## amorphous indium gallium zinc oxide with an atomic ratio of In:Ga:Zn = 1:3:6, O atom (bonded to 1 In and 3 Zn; 3.86 Å from the defect) at interstitial H (charge +1; as a hydroxyl; nearest metals Zn at 2.3 Å, Zn at 2.4 Å, Zn at 2.5 Å, Ga at 2.8 Å and Zn at 2.8 Å)
r2SCAN results
remark: not checked against measurements; a learned potential made the glass; without the cell's charged background, about 0.2 eV higher per unit of positive charge; with the core hole its sign may differ
initial-state O 1s core-level binding energy shift relative to the O average in the defect-free film: 0.01 eV
initial-state O 1s core-level shift (CLS) from the same atom's binding energy in the pristine structure: 0.34 eV

## bulk MgO (Fm-3m), etch reaction MgO(s) + 2 iPrOH(g) → Mg(OiPr)2(g) + H2O(g)
rev-vdW-DF2//r2SCAN+rVV10 results
remark: only r2SCAN+rVV10 has a lab check's verdict
ΔE_rxn per atom removed (overall reaction): 2.90 eV

## gas-phase dissociative ionization e⁻ + Ti(NMe2)2(OH)2 → Ti(NMe2)(OH)2 + NMe2⁺ (rearranged) + 2 e⁻
ωB97M-V//ωB97X-D3(BJ) results
remark: not checked against measurements
thermochemical threshold Eth(0 K): 8.68 eV

## bixbyite In₂O₃ (No. 206), H-O pair (Hᵢ–Oᵢ), net spin 1 μB at charge +2 and 0 μB at charge +1, in a metastable form at charge +2
r2SCAN results
remark: the pair isn't bound at some charges; one charge would lose its carrier to a band; such barriers missed their lab check, and real ones can be far lower
classical thermal barrier for electron capture from the 1D configuration-coordinate model, starting charge state +2: 0.21 eV

## Rh (No. 225), substitutional-interstitial Cl-O pair (Cl on the Rh site), 108-site supercell, 4.24 Å apart, sharing 1 host neighbour, O beside 4 Rh
r2SCAN results
change in relaxation volume upon pair formation: -1.2 Å^3
max. displacement of a matrix atom: 0.48 Å
q_Bader(Cl): -0.42 e
minimum Cl-Rh distance: 2.43 Å
Cl off-site displacement: 0.33 Å
q_Bader(O): -0.85 e

## stibnite Sb2S3 (Pnma), I on S's site, on the 4c site with 3 Sb neighbours at a mean 2.63 Å
HSE06 results
dNN(I–Sb) at q = +1: 3.02 Å
off-centre displacement of the I atom at charge +1: 0.36 Å
dNN(I–Sb) at q = -1: 3.07 Å
off-centre displacement of the I atom at charge -1: 0.37 Å

## amorphous indium gallium zinc oxide with an atomic ratio of In:Ga:Zn = 2:3:1, O atom (bonded to 2 In, 1 Ga and 1 Zn; to 1 In, 1 Ga and 1 Zn without the defect; 3.08 Å from the defect) at an O vacancy holding one H (charge +1; as H on metal; the missing O was bonded to 1 In, 1 Ga and 2 Zn; nearest metals Zn at 1.9 Å, Zn at 2.0 Å, Ga at 2.1 Å, In at 2.4 Å and In at 3.3 Å)
LAK on r2SCAN geometries results
remark: such values missed their lab check; a learned potential made the glass; the sign means little, as η is near 1
¹⁷O NMR quadrupolar coupling parameter C_Q: 3.26 MHz

## initially bare 4H-SiC(11-20), after adsorbing 3.7 I per nm², reaction 1/2 I2(g) → I(surface), 1.07 nm² cell
RPBE//r2SCAN+rVV10 results
remark: r2SCAN+rVV10 missed its lab check on metals
mean reaction energy between zero coverage and this coverage: -0.94 eV
average reaction energy from 1.9 per nm² to this coverage: -0.92 eV